Computed values

When Y5ScCu4 (P4/mmm) is calculated with LDA, the density of states within about 0.4 eV of the Fermi level is 0.996 states/eV per atom. We ran r²SCAN on Mg3ZnAl(110) surface (C2/m, #12) (8.4 Å film) and found that its surface energy is 0.8 J/m². When Rh7Co (Fm-3m) is calculated with HSE (remark: not the ground state), the density of states within about 0.4 eV of the Fermi level is 0.729 states/eV per atom, the spin polarisation near the Fermi level is -1.59 % and the largest spin moment on one atom is 2.535 μB. We ran PET-MAD-S 1.6+D3(BJ) (machine-learned potential) on CuAg3Cd2Ge2Se4Te4 (P1, #1) and found that its shear modulus (Hill average) is 14.23 GPa, its Young's modulus (Hill average) is 38.78 GPa, its highest zone-centre vibration of the computed cell is 255.9 cm⁻¹, its energy of mixing from Ag2CdGeSe2Te2 and Cu2CdGeSe2Te2 in the C2 structure is 3.023 meV/atom, its Poisson's ratio (Hill average) is 0.362 and its longitudinal speed of sound in a polycrystal is 3.332 km/s. We ran r²SCAN+rVV10 on cadmium at the tin position in La2Sn2O7 (Fd-3m, #227) (1 in 8) (remark: doubtful: it includes the strain energy of another functional's geometry) and found that its substitution energy is 5.6 eV. When a (100)-oriented film of MnCo4Ni4 (about 11 Å thick (on the ordered crystal's own axes), with Pt for the outermost Ni) is calculated with vdW-DF2, the net moment is 1.2 μB per atom. When Ba3In2As3P (Cm, #8) is calculated with r²SCAN, the energy of mixing from Ba3In2As4 and Ba3In2P4 in the C2/m structure is 12.38 meV/atom. We ran HSE on silver at the mercury position (site 2 of 3) in Hg3Zn2Se5 (Cm, #8) (1 in 9) (remark: doubtful: it includes the strain energy of another functional's geometry) and found that its substitution energy is 0.8 eV. When ZrCu2Si2(100) surface (I4/mmm, #139) (7.4 Å film) is calculated with HSE, the work function is 4.7 eV. When Sr4Mg5La(101) surface (P4/mmm, #123) (12.0 Å film) is calculated with HSE, the density of states within about 0.2 eV of the Fermi level is 0.859 states/eV per atom. When neutral antisite titanium on the platinum sublattice (13-fold site) in TiPt2CuAl2 (P2/m, #10) (36-atom cell, from the pure elements) is calculated with GGA-PBEsol, the defect formation energy is 0.7 eV. We ran LDA on Sn substituting for Sb (next to 1 Ga and 3 In) in In2Ga6As5Sb3 (P3m1) (1 in 9) (remark: doubtful: it includes the strain energy of another functional's geometry) and found that its substitution energy is 0.3 eV. When the neutral selenium vacancy (next to 4 Mg) in Mg2Zn3SSe4 (R3m, #160) (40-atom cell, from the pure elements) is calculated with r²SCAN+D3(BJ), the defect formation energy is 4.3 eV. When the (11-20) surface of Rh2Zn4GeSi (P-6m2) (4.1 Å film) is calculated with HSE, the work function is 4.6 eV. When Ta4FePt (P4/mcc, #124) is calculated with PET-OMat-S (machine-learned potential), the energy of formation is -0.3 eV per atom. When bromine at the selenium position (next to 4 Cd) in Cd3Zn2Se3Te2 (P1, #1) (1 in 9) is calculated with HSE, the calculated widest gap near the Fermi level is 1.134 eV and the calculated gap between filled and empty levels is 0.000 eV.